Calculated properties

CdZnTe2(001) with a VSi2 overlayer by r2SCAN with HSE06 band edges (remark: this method failed a lab check: a barrier's change between two contacts on one III–V crystal; this method failed a lab check: a barrier's change between two nitrides or other such compounds on Si or Ge) -> φ_Bp 0.53 eV
a-Sc0.9P0.1O1.6/GaN insulator-semiconductor interface by r2SCAN with hybrid band edges (remark: a learned potential made the glass; this method missed its lab check) -> VBO (barrier for holes) 0.987 eV
Cu6Sn5(001)/rhombohedral GeTe(11-20) stack by r2SCAN+rVV10 with HSE06 band edges (remark: this method failed a lab check: a barrier's change between two metals on one substrate) -> φ_Bp -0.10 eV
a-Ba0.8Zr0.2O1.2/WSe2 monolayer insulator-semiconductor interface by r2SCAN with hybrid band edges (remark: a learned potential made the glass; this method failed its lab check) -> VBO (barrier for holes) -0.139 eV
Ge(110) with a Mg5Ga2 overlayer by r2SCAN with HSE06 band edges (remark: this method failed its lab check) -> φ_Bp 0.04 eV
TaN(11-20) (P-62m)/ScNiBi(100) stack by r2SCAN+rVV10 with HSE06 band edges (remark: this method failed a lab check: a barrier's change between two metals on one substrate) -> φ_Bp -0.19 eV
a-Ti0.9B0.1O1.95/GaN insulator-semiconductor interface by r2SCAN with hybrid band edges (remark: a learned potential made the glass; this method missed its lab check) -> VBO (barrier for holes) 1.252 eV
NiAs(10-11)/ZrGeTe4(010) stack by r2SCAN+rVV10 with HSE06 band edges (remark: this method failed a lab check: a barrier's change between two metals on one substrate) -> φ_Bp 0.06 eV
a-Nb0.8Hf0.2O1.75N0.44/GaN insulator-semiconductor interface by r2SCAN with hybrid band edges (remark: a learned potential made the glass; this method missed its lab check) -> VBO (barrier for holes) -0.001 eV
amorphous Ba0.8Nb0.2O1.3 on GaN by r2SCAN with hybrid band edges (remark: a learned potential made the glass; this method missed its lab check) -> VBO (barrier for holes) -0.06 eV
a-Sc0.9Mg0.1O1.24N0.14/GaP insulator-semiconductor interface by r2SCAN with hybrid band edges (remark: a learned potential made the glass; this method failed its lab check) -> VBO (barrier for holes) 1.553 eV
Si(111) with an AuSb2 overlayer by r2SCAN with HSE06 band edges (remark: this method failed its lab check) -> φ_Bp 0.44 eV